Crystal & Space group & Functional & Formation energy per atom [eV per atom] \\
\hline
BaO$_3$ & Aea2 & PBE0 & -1.36 \\